Computed values

r²SCAN+rVV10 run on RbKPb2Sb2 [P3m1] finished: ⟨q_Bader⟩(Rb) = 0.73 e, ⟨q_Bader⟩(K) = 0.76 e, ⟨q_Bader⟩(Pb) = -0.01 e, ⟨q_Bader⟩(Sb) = -0.73 e
r²SCAN run on VCrMnAl [No. 216] finished: solar absorptance α_s (opaque) = 47 %, visible light transmittance of a 10 nm film = 23 %, average interband contribution to Im(ε) in the 800–2500 nm range = 32
r²SCAN+rVV10 run on Rb3K3MgBr8 [No. 166] finished: average Bader volume per Rb atom = 28.6 Å³, average Bader volume per K atom = 22.1 Å³, average Bader volume per Mg atom = 6.2 Å³, average Bader volume per Br atom = 44.0 Å³
r²SCAN run on SrMg2Zn2 [No. 139] finished: Zn–Zn nearest-neighbor distance = 2.55 Å, first-neighbor distance r(Mg–Zn) = 2.85 Å, first-neighbor distance r(Sr–Zn) = 3.36 Å
r²SCAN run on Cs2Al2Sb2O7 [P-3m1] finished: effective mass of holes in the a–b plane = 7.1 mₑ
r²SCAN run on Cr3Mn2Ga2 [R-3m] (remark: metallic, and in good metals electrons carry most of the heat) finished: bulk modulus divided by modulus of rigidity = 1.77, longitudinal wave speed c_L = 4.87 km s⁻¹, sound velocity v_T (shear mode) = 2.77 km s⁻¹, average elastic wave velocity v_m = 3.08 km s⁻¹, Debye temperature T_D = 379 K, κ_ph,min = 0.99 W/(m K)
r²SCAN run on YAg(CO3)2 [C2/c] finished: conduction-band effective mass at 16° from [101] = 0.64 mₑ, m_e*[010] = 0.91 mₑ, conduction-band effective mass at 2° from [10−1] = 1.1 mₑ
r²SCAN+rVV10 shifted to the HSE06 gap run on Ba3OS2 [P-3m1] finished: long-wavelength index of refraction = 2.09, high-frequency dielectric constant = 4.36, index of refraction at 589 nm = 2.18, birefringence in the long-wavelength limit = 0.029, birefringence at a wavelength of 589 nm = 0.031, Abbe's number = 15
r²SCAN run on MnGa2Al6 [No. 189] finished: unscreened Drude plasma frequency ħω_p = 6.28 eV, smallest eigenvalue of the unscreened plasma frequency tensor = 5.60 eV, first (lowest) plasmon energy = 16.16 eV, plasmonic figure of merit −ε′/ε″ at 633 nm = 0.35, solar absorptance α_s (opaque) = 25 %, visible light transmittance of a 10 nm film = 6 %
r²SCAN+rVV10 run on RbKAu4As2 [No. 82] finished: ⟨q_Bader⟩(Rb) = 0.82 e, ⟨q_Bader⟩(K) = 0.85 e, ⟨q_Bader⟩(Au) = -0.36 e, ⟨q_Bader⟩(As) = -0.12 e
r²SCAN run on Sr3PtGa3 [No. 12] finished: first-neighbor distance r(Pt–Ga) = 2.54 Å, Ga–Ga nearest-neighbor distance = 2.73 Å, first-neighbor distance r(Sr–Ga) = 3.25 Å
r²SCAN run on Sr2Ni5Ge4 [C2/m] finished: lightness in the CIE L*a*b* color space = 76, CIE a* = -2, b* value = 13, CIELAB chroma C* = 13
r²SCAN run on In5Ga6Sn [No. 12] finished: calculated electronic band gap E_g with SOC included = 0.00 eV
r²SCAN+SOC run on CsRbGa2Br8 [R-3] finished: VB spin splitting = 0.00 meV, spin-splitting parameter α of the valence band = 0.00 eV Å, spin splitting of the conduction band = 0.00 meV, spin-splitting coefficient α for conduction electrons = 0.00 eV Å
r²SCAN+rVV10 shifted to the HSE06 gap run on CdPuO2(TeO3)2 [No. 12] finished: refractive index for 589 nm light polarised at an angle of 52° to the a-axis = 1.99, real part of the refractive index for E ∥ b at 589 nm = 2.13, refractive index n for 589 nm light polarised at 31° to the c axis = 2.23
r²SCAN run on Fe4Zn5 [I4/mmm] finished: imaginary part of the interband dielectric function at 3 eV = 12, imaginary part of the interband dielectric function at 5 eV = 9.6
r²SCAN run on Tb6TcO12 [No. 148] finished: E_form = -3.41 eV atom⁻¹
r²SCAN run on plutonium beryllide [No. 226] finished: D_calc = 4.48 g/cm³ [observed: density = 4.35 g/cm³ (NaZn13 type, X-ray density, X-ray diffraction)]
r²SCAN+rVV10 run on Ba4Cu [No. 64] finished: average Bader volume per Ba atom = 55.7 Å³, average Bader volume per Cu atom = 45.6 Å³
r²SCAN run on ZrTi2Ni2Pd2As4 [No. 6] finished: shear modulus G = 60.5 GPa, E-modulus = 159 GPa, Poisson's ratio ν = 0.31, D_calc = 7.62 g/cm³, bulk modulus = 141 GPa, universal anisotropic index = 0.17
r²SCAN run on K4AgCu3F12 [No. 229] finished: E_form = -2.31 eV atom⁻¹
r²SCAN+rVV10 run on Ru2TeSe3 [No. 6] finished: first-neighbor distance r(Ru–Se) = 2.37 Å, first-neighbor distance r(Ru–Te) = 2.66 Å
r²SCAN run on Sr2MgPt4As3 [No. 115] finished: imaginary part of the interband dielectric function at 3 eV = 7.8, imaginary part of the interband dielectric function at 5 eV = 5.1
r²SCAN run on Mg3Ag2In [No. 123] (remark: metallic, and in good metals electrons carry most of the heat) finished: bulk modulus divided by modulus of rigidity = 2.97, longitudinal wave speed c_L = 3.88 km s⁻¹, sound velocity v_T (shear mode) = 1.87 km s⁻¹, average elastic wave velocity v_m = 2.10 km s⁻¹, Debye temperature T_D = 232 K, κ_ph,min = 0.58 W/(m K)